Calculated properties

| compound | space group | system | theory | remark | result |
|---|---|---|---|---|---|
| hexagonal La2O3 | P-3m1 | Ge on La's site next to Ge on La's site, charge +1, spin 1/2, about C1 symmetry, nucleus: La with 7 O at 2.31 to 3.03 Å, 4.89 Å from the atom with the most spin | PBEsol on HSE06 geometries | this charge is never the stable one | site spin magnetisation (Voronoi-cell integration) 0.006 electrons |
| 4H-SiC | P63mc | S on C's site next to interstitial F, 4H polytype, charge 0, spin 1/2, on the hexagonal site of C, about Cs symmetry, nucleus: Si with 4 C at 1.87 to 1.89 Å, 3.12 Å from the atom with the most spin, mean of 2 alike | DD-PBE0 on HSE06 geometries | probably depends on the cell's size; a mean over unlike nuclei or directions | site spin magnetisation (Voronoi-cell integration) 0.016 electrons |
| alpha-quartz SiO2 | P3221 | C on Si's site next to S on O's site, charge -1, spin 1/2, about C1 symmetry, nucleus: Si with 4 O at 1.60 to 1.62 Å, 2.71 Å from the atom with the most spin | PBEsol on HSE06 geometries | a lower, rearranged state exists | site spin magnetisation (Voronoi-cell integration) 0.008 electrons |
| HfO2 | Pca21 | Sc on Hf's site next to Ta on Hf's site, charge +1, spin 1/2, about C1 symmetry, nucleus: Hf with 7 O at 2.01 to 2.24 Å, 2.24 Å from the atom with the most spin | HSE06 | the electron may be partly the host's own | site spin magnetisation (Voronoi-cell integration) -0.012 electrons; local p-channel spin population (PAW-sphere projection) -0.001 electrons; d-projected spin magnetization within the atom's PAW sphere -0.012 electrons |
| β-Ga2O3 | C2/m | Al on Ga's site next to Li on Ga's site, charge +1, spin 3/2, on the Ga site with 4 O at a mean 1.84 Å and the Ga site with 6 O at a mean 2.00 Å, about C1 symmetry, nucleus: Al with 6 O at 1.87 to 2.02 Å, part of the defect, 1.94 Å from the atom with the most spin | r2SCAN on HSE06 geometries | the ground state is unsure | site spin magnetisation (Voronoi-cell integration) -0.008 electrons |
| diamond-cubic Ge | Fd-3m | Bi on Ge's site next to a vacancy of Ge, at the measured lattice, charge -2, spin 1/2, about Cs symmetry, nucleus: Ge with 3 Ge at 2.47 to 2.52 Å, with the most spin, mean of 2 alike | DD-PBE0 on HSE06 geometries | probably depends on the cell's size; sensitive to the k-mesh | site spin magnetisation (Voronoi-cell integration) 0.129 electrons |
| HfSiO4 | I41/amd | vacancy of Si, charge +2, spin 2, about Cs symmetry, nucleus: Si with 5 O at 1.65 to 1.86 Å, part of the defect, 3.28 Å from the atom with the most spin | r2SCAN on HSE06 geometries | a lower, rearranged state exists; the state is in doubt | site spin magnetisation (Voronoi-cell integration) -0.026 electrons |
| zinc blende GaAs | F-43m | defect pair of the gallium vacancy and substitutional sulfur on the arsenic site, charge -1, spin 1/2, about Cs symmetry, nucleus: Ga with 4 As at 2.43 to 2.48 Å, 2.43 Å from the atom with the most spin, mean of 2 alike | r2SCAN on HSE06 geometries | - | site spin magnetisation (Voronoi-cell integration) 0.007 electrons |